BaSrIn2N2 (Imma) by PBEsol → density of states within about 0.4 eV of the Fermi level 0.215 states/eV per atom
barium titanium sulfide (Ba3Ti2S6) (I4/mmm), -0.5% (001) biaxial strain by r²SCAN → density of states within about 0.4 eV of the Fermi level 0.534 states/eV per atom, spin polarisation near the Fermi level 66.79 %, largest spin moment on one atom 0.589 μB
cobalt rhodium selenide (CoRh3Se8) (R-3m) by vdW-DF-cx → density of states within about 0.4 eV of the Fermi level 0.806 states/eV per atom
Mg2La3ScZr2O2 (Fmmm) by PBEsol → density of states within about 0.4 eV of the Fermi level 0.825 states/eV per atom, shear modulus (Hill average) 41.92 GPa, Young's modulus (Hill average) 106.8 GPa, highest zone-centre vibration of the computed cell 444.1 cm⁻¹, Poisson's ratio (Hill average) 0.274, longitudinal speed of sound in a polycrystal 4.900 km/s
ZrTa3Si4Te4 (I4mm), +2.4% (001) biaxial strain by rVV10 → density of states within about 0.4 eV of the Fermi level 0.405 states/eV per atom, energy relative to the unstrained cell 14.43 meV/atom, mean in-plane stress, positive in tension 4.158 GPa
yttrium manganese germanide (YMn2Ge2) (I4/mmm) by PBEsol → density of states within about 0.4 eV of the Fermi level 0.588 states/eV per atom, spin polarisation near the Fermi level -15.07 %, largest spin moment on one atom 1.998 μB [measured: ordered moment 2.95 μB (for Mn)]
ZrTi (P-6m2), 3 + 3 superlattice by HSE12 → density of states within about 0.4 eV of the Fermi level 0.610 states/eV per atom
Hf2SnS4Te2 (Cm) by vdW-DF-C09 → density of states within about 0.4 eV of the Fermi level 0.233 states/eV per atom
barium gold aluminum germanide (BaAu2AlGe) (F222) by rev-vdW-DF2 → density of states within about 0.4 eV of the Fermi level 0.462 states/eV per atom
ordered Sr0.5Ca0.5Sb2 (P-1) by vdW-DF-cx → density of states within about 0.4 eV of the Fermi level 0.306 states/eV per atom, energy of mixing from SrSb2 and CaSb2 in the P21/m structure 8.617 meV/atom
BaLaTe2 (C2/m) by optB86b-vdW → density of states within about 0.4 eV of the Fermi level 0.625 states/eV per atom
Sn7S2SeTe4 (R3m), keeping the Ge7S2SeTe4 lattice by PBEsol → density of states within about 0.4 eV of the Fermi level 0.189 states/eV per atom
ordered ZrAgAl0.25Ga0.75 (Imm2) by r²SCAN+SOC → density of states within about 0.4 eV of the Fermi level 0.582 states/eV per atom
FeBe3 intermetallic (P4/mmm), under uniaxial strain of -0.8% in the [110] direction by WC (remark: not the ground state) → density of states within about 0.4 eV of the Fermi level 0.513 states/eV per atom, largest spin moment on one atom 0.983 μB
Ta3VWCr (Imm2) by rVV10 → density of states within about 0.4 eV of the Fermi level 1.067 states/eV per atom
Ti2RuZn intermetallic (P4/mmm) by PBEsol → density of states within about 0.4 eV of the Fermi level 0.560 states/eV per atom
Y2CoNiIn4 intermetallic (Amm2) by HISS → density of states within about 0.4 eV of the Fermi level 0.436 states/eV per atom, energy of mixing from YNiIn2 and YCoIn2 in the Cmcm structure -1.639 meV/atom
lutetium indium tin oxide (Lu2InSn3O6) (C2/m) by N12 → density of states within about 0.4 eV of the Fermi level 0.131 states/eV per atom
Pt2Zn5Au intermetallic (I4/mmm) by PBEsol → density of states within about 0.4 eV of the Fermi level 0.273 states/eV per atom, shear modulus (Hill average) 39.72 GPa, Young's modulus (Hill average) 109.3 GPa, highest zone-centre vibration of the computed cell 195.0 cm⁻¹, energy of mixing from PtAu3 and PtZn3 in the P4/mmm structure -140.6 meV/atom, Poisson's ratio (Hill average) 0.376
tantalum silver chloride (Ta2AgCl12) (P-1) by rVV10 → density of states within about 0.4 eV of the Fermi level 0.259 states/eV per atom, shear modulus (Hill average) 9.51 GPa, Young's modulus (Hill average) 24.46 GPa, Poisson's ratio (Hill average) 0.286
calcium cadmium copper oxide (CaCdCu4O6) (Pmm2), +3% (100) biaxial strain by PBEsol → density of states within about 0.4 eV of the Fermi level 0.301 states/eV per atom, energy relative to the unstrained cell 6.587 meV/atom, mean in-plane stress, positive in tension 2.933 GPa
Zr6AuSn intermetallic (Pm-3) by N12 → density of states within about 0.4 eV of the Fermi level 0.882 states/eV per atom
NbSi5C6 (P3m1) by r²SCAN → density of states within about 0.4 eV of the Fermi level 0.213 states/eV per atom
Pt2Cu5Ag (I4/mmm) by HSE06 → density of states within about 0.4 eV of the Fermi level 0.236 states/eV per atom, highest zone-centre vibration of the computed cell 238.9 cm⁻¹